First-principles data

W3Te4Se2 (C2/c), temperature: 900, bands: hse06, carriers: electrons, doping: 19
functional: perturbation theory (r²SCAN)
electronic contribution to the dielectric constant as entered in AMSET: 13.4

Na2AuSb (Cmcm), temperature: 600, bands: hse06, carriers: electrons, doping: 19
functional: perturbation theory (r²SCAN)
electronic contribution to the dielectric constant as entered in AMSET: 13.9

stannite Cu2HgSiTe4 (I-42m), temperature: 600, bands: hse06, carriers: holes, doping: 19
functional: perturbation theory (r²SCAN)
electronic contribution to the dielectric constant as entered in AMSET: 13.9

Y3NTe3 (P21/c)
functional: perturbation theory (r²SCAN)
electronic contribution to the dielectric constant as entered in AMSET: 8.3

I-copper tungsten selenide, temperature: 600, bands: hse06, carriers: holes, doping: 19
functional: perturbation theory (r²SCAN)
electronic contribution to the dielectric constant as entered in AMSET: 6.6

copper vanadium selenide (P-43m), temperature: 300, bands: hse06, carriers: electrons, doping: 19
functional: perturbation theory (r²SCAN)
electronic contribution to the dielectric constant as entered in AMSET: 7.7

Te2Se (C2), temperature: 900, bands: hse06, carriers: electrons, doping: 19
functional: perturbation theory (r²SCAN)
electronic contribution to the dielectric constant as entered in AMSET: 22.1

BaCaCd2Sn2P4 (R3m), temperature: 600, bands: hse06, carriers: holes, doping: 19
functional: perturbation theory (r²SCAN)
electronic contribution to the dielectric constant as entered in AMSET: 14.4

Ba3BiN (P63/mmc), temperature: 900, bands: hse06, carriers: holes, doping: 19
functional: perturbation theory (r²SCAN)
electronic contribution to the dielectric constant as entered in AMSET: 9.6

MgGa2SnAs4 (I-42m)
functional: perturbation theory (r²SCAN)
electronic contribution to the dielectric constant as entered in AMSET: 11.0

Ca2Ni3O8 (C2/m), temperature: 600, bands: hse06, carriers: holes, doping: 19
functional: perturbation theory (r²SCAN+U)
electronic contribution to the dielectric constant as entered in AMSET: 6.8

SrPb4Se5 (I4/m), temperature: 600, bands: hse06, carriers: holes, doping: 19
functional: perturbation theory (r²SCAN)
electronic contribution to the dielectric constant as entered in AMSET: 12.9

SnGeTeSe (Pmn21), temperature: 900, bands: hse06, carriers: holes, doping: 19
functional: perturbation theory (r²SCAN)
electronic contribution to the dielectric constant as entered in AMSET: 16.0

TlScSe2 (P63/mmc), temperature: 300, bands: hse06, carriers: electrons, doping: 19
functional: perturbation theory (r²SCAN)
electronic contribution to the dielectric constant as entered in AMSET: 9.0

CuAuAs2Te2 (P21/c)
functional: perturbation theory (r²SCAN)
electronic contribution to the dielectric constant as entered in AMSET: 28.9

Te8S (C2), temperature: 600, bands: hse06, carriers: holes, doping: 19
functional: perturbation theory (r²SCAN)
electronic contribution to the dielectric constant as entered in AMSET: 17.4

HgAsP (P41212), temperature: 600, bands: hse06, carriers: holes, doping: 19
functional: perturbation theory (r²SCAN)
electronic contribution to the dielectric constant as entered in AMSET: 13.6

rock-salt indium(III) nitride (Fm-3m)
functional: perturbation theory (r²SCAN)
electronic contribution to the dielectric constant as entered in AMSET: 8.9

Na2SrCaHg2Bi2 (I-42d), temperature: 300, bands: hse06, carriers: holes, doping: 19
functional: perturbation theory (r²SCAN)
electronic contribution to the dielectric constant as entered in AMSET: 23.7

Cu4GeO4 (I-4m2), temperature: 300, bands: hse06, carriers: holes, doping: 19
functional: perturbation theory (r²SCAN+U)
electronic contribution to the dielectric constant as entered in AMSET: 4.6

Ra2CaWO6 (Fm-3m), temperature: 900, bands: hse06, carriers: electrons, doping: 19
functional: perturbation theory (r²SCAN+U)
electronic contribution to the dielectric constant as entered in AMSET: 4.2

Cu4SnP10 (R3m), temperature: 600, bands: hse06, carriers: electrons, doping: 19
functional: perturbation theory (r²SCAN)
electronic contribution to the dielectric constant as entered in AMSET: 14.3